DFT results

## TlIn2GaBr4 (space group P2/m)
r2SCAN+rVV10 shifted to the HSE06 gap results
long-wavelength refractive index: 2.41
electronic part of the relative permittivity (ε_el): 5.79
refractive index at 589 nm: 2.73
zero-frequency electronic birefringence Δn(0): 0.004
birefringence at 589 nm: 0.017
photon energy at which the direct absorption coefficient reaches 1 μm⁻¹: 1.93 eV

## C10H16FeN6O2 (space group Cc)
r2SCAN+rVV10 shifted to the HSE06 gap results
long-wavelength refractive index: 1.85
electronic part of the relative permittivity (ε_el): 3.43
refractive index at 589 nm: 1.93
zero-frequency electronic birefringence Δn(0): 0.183
birefringence at 589 nm: 0.224
V-number: 14

## RhBr3 (space group P-31c)
r2SCAN+rVV10 shifted to the HSE06 gap results
long-wavelength refractive index: 2.51
electronic part of the relative permittivity (ε_el): 6.28
refractive index at 589 nm: 2.78
zero-frequency electronic birefringence Δn(0): 0.159
birefringence at 589 nm: 0.205
photon energy at which the direct absorption coefficient reaches 1 μm⁻¹: 2.70 eV

## CuAuGa2S4 (space group I-4)
r2SCAN shifted to the HSE06 gap results
long-wavelength refractive index: 2.68
electronic part of the relative permittivity (ε_el): 7.16
refractive index at 589 nm: 2.93
zero-frequency electronic birefringence Δn(0): 0.035
birefringence at 589 nm: 0.113
photon energy at which the direct absorption coefficient reaches 1 μm⁻¹: 1.75 eV